DFT results

crystal & symmetry & method & colour CIELAB (L*) & colour CIELAB (a*) & colour CIELAB (b*) & colour CIELAB (C*) \\
\hline
Hf4CuInC2 & P-6m2, no. 187 & r2SCAN & 70 & 10 & 0.00 & 10 \\
Sc2Pd8Te & P4/mmm, no. 123 & r2SCAN & 82 & -3 & 4 & 5 \\
IrInGa & P-62m, no. 189 & r2SCAN & 82 & 0.00 & 8 & 8 \\
Sc5Co4Ru & P4/mmm, no. 123 & r2SCAN & 75 & -2 & 1 & 2 \\
SrIrGe2 & Cmcm, no. 63 & r2SCAN & 76 & -1 & 10 & 11 \\
CaPdAgGe2 & I-4m2, no. 119 & r2SCAN & 73 & 7 & 9 & 11 \\
Zr2RhAs & P21/m & r2SCAN & 74 & 1 & 0.00 & 1 \\
Mo5NiRh6 & Immm & r2SCAN & 86 & 1 & 0.00 & 1 \\
Ca2Zn4In3Ga & P-4m2, no. 115 & r2SCAN & 82 & 0.00 & 4 & 4 \\
Zr2Sb & I4/mmm, no. 139 & r2SCAN & 75 & 2 & 8 & 8 \\
MgCuAu3 & C2/c, no. 15 & r2SCAN & 87 & 6 & 11 & 13 \\
Fe3Al & P2/m, no. 10 & r2SCAN & 79 & 0.00 & 4 & 4 \\
Pd6Ge2P & P-62m, no. 189 & r2SCAN & 81 & -2 & 6 & 6 \\
Sr2Ni5Si4 & C2/m, no. 12 & r2SCAN & 76 & -1 & 9 & 9 \\
Sc3RuZn2 & P4/mmm, no. 123 & r2SCAN & 75 & 1 & 2 & 2 \\
AuTi3S6 & R-3, no. 148 & r2SCAN & 66 & -6 & 6 & 9 \\
Y6Ir2AuTe3 & C2/m, no. 12 & r2SCAN+rVV10 & 61 & -1 & -8 & 8 \\
IrSe2 & C2/m, no. 12 & r2SCAN & 73 & -2 & -3 & 4 \\
SrCu2Ga3 & Cmcm & r2SCAN & 82 & 0.00 & 0.00 & 0.00 \\
TiPdPtGa & I-4m2 & r2SCAN & 77 & -1 & 1 & 2 \\
TaNb4Ni4P4 & I4/m, no. 87 & r2SCAN & 77 & 1 & 1 & 1 \\
LaYGaSi & Amm2, no. 38 & r2SCAN & 73 & 2 & -2 & 3 \\
LaAcSn6 & P4/mmm & r2SCAN & 87 & 1 & 2 & 2 \\
Ag2In8Ga & C2/m & r2SCAN & 94 & 0.00 & 1 & 1 \\
Ca2HfTaN4 & P2/m, no. 10 & r2SCAN & 44 & -3 & -21 & 21 \\
BaAlV2O8 & P-3m1, no. 164 & r2SCAN & 37 & -2 & -4 & 5 \\
Sc2Zn15In2 & R-3m, no. 166 & r2SCAN & 84 & 0.00 & -4 & 4 \\
Mg3Zn5Ga2 & C2/c, no. 15 & r2SCAN & 93 & 0.00 & 0.00 & 0.00 \\
Pa3Be2Si4 & C2/m & r2SCAN & 72 & 2 & -7 & 8 \\
NbVW6 & Cmmm, no. 65 & r2SCAN & 79 & 2 & 3 & 3 \\
Sc4Ru3Rh & I4/mmm, no. 139 & r2SCAN & 70 & -4 & 1 & 4 \\
ErBi & Fm-3m, no. 225 & r2SCAN+rVV10 & 70 & 0.00 & 0.00 & 0.00 \\